Calculated properties

formula & symmetry & functional & bulk modulus [GPa] \\
\hline
Sr3Ca3CuNi4O15 & C2 & r²SCAN & 113 \\